r²SCAN+rVV10//rev-vdW-DF2 run on an adlayer of NO on Si-terminated IrSi(011) (axes b < a < c), 1.57 nm² cell (remark: not checked against measurements; the program warned about an electronic state) finished: coverage-averaged adsorption energy at 10.2/nm², per adsorbate, negative when stable = -1.24 eV
optB88-vdW//rev-vdW-DF2 run on an adlayer of AlF on Al/Ni-terminated NiAl(110), 0.94 nm² cell (remark: not checked against measurements) finished: coverage-averaged adsorption energy at 1.1/nm², per adsorbate, negative when stable = -2.09 eV, coverage-averaged adsorption energy at 8.5/nm², per adsorbate, negative when stable = -2.37 eV, coverage-averaged adsorption energy at 9.6/nm², per adsorbate, negative when stable = -2.33 eV, coverage-averaged adsorption energy at 10.7/nm², per adsorbate, negative when stable = -2.28 eV
optB88-vdW//rev-vdW-DF2 run on an adlayer of NH3 on Ni-terminated δ-Ni2Si(100) (axes b < a < c), 1.05 nm² cell (remark: not checked against measurements; the program warned about an electronic state) finished: coverage-averaged adsorption energy at 7.6/nm², per adsorbate, negative when stable = -0.59 eV
optB88-vdW//rev-vdW-DF2 run on CH3-covered Ni(111), surface cell area 0.85 nm² (remark: not checked against measurements; the surface itself rearranges; a forced packing, past saturation) finished: coverage-averaged adsorption energy at 11.8/nm², per adsorbate, negative when stable = -1.30 eV